DFT-PBEsol predicts that Ge-site Sn in Sr2Pt3Al4Ge (P-4m2) (1 in 4) has a density of states within about 0.4 eV of the Fermi level of 0.483 states/eV per atom.
GAM gives LaMn2Al2C (P4/mmm) a density of states within about 0.4 eV of the Fermi level of 0.679 states/eV per atom, a spin polarisation near the Fermi level of 12.40 % and a largest spin moment on one atom of 2.538 μB.
DFT-PBEsol gives Zr substituting for Sc (next to 1 Co and 7 Ir) in Sc3Ir2Co (P-3m1) (16.7% Zr) a density of states within about 0.4 eV of the Fermi level of 0.440 states/eV per atom, a net spin moment of the cell of 1.344 μB and a largest spin moment on one atom of 0.860 μB.
HSE12s predicts that a neutral Au monovacancy (site 5 of 7) in Au13Cu3 (Amm2) (32-atom cell) has a density of states within about 0.4 eV of the Fermi level of 0.210 states/eV per atom.
r²SCAN+rVV10 gives La3ScCo4Ge2Si2 (I4mm) a density of states within about 0.4 eV of the Fermi level of 0.550 states/eV per atom.
DFT-HSE06 gives ordered Zr0.875Ti0.125N (P4/mmm) a density of states within about 0.4 eV of the Fermi level of 0.290 states/eV per atom.
r²SCAN+rVV10 gives Ir substituting for Si in YSi2 (P6/mmm) (6.25% Ir) a density of states within about 0.4 eV of the Fermi level of 0.383 states/eV per atom.
BEEF-vdW predicts that Au-site Ag (next to 9 Au and 3 Cu) in Au3Cu2 (R-3m) (1 in 21) has a density of states within about 0.4 eV of the Fermi level of 0.306 states/eV per atom.
DFT-PBEsol gives a neutral Rh antisite on the Au site (next to 5 Au and 5 Hf) in Hf2RhAu3 (P4mm) (24-atom cell) a density of states within about 0.4 eV of the Fermi level of 0.385 states/eV per atom.
DFT-PBEsol predicts that a neutral Hf monovacancy in Hf2Ti2Al3 (Cmmm) (28-atom cell) has a density of states within about 0.4 eV of the Fermi level of 0.734 states/eV per atom.
HSEsol gives a neutral O monovacancy in Ti3InO (Cmcm) (30-atom cell) a density of states within about 0.4 eV of the Fermi level of 0.511 states/eV per atom.
r²SCAN+SOC gives a neutral vanadium monovacancy in V2MoRu (P4/mmm) (32-atom cell) a density of states within about 0.4 eV of the Fermi level of 0.630 states/eV per atom.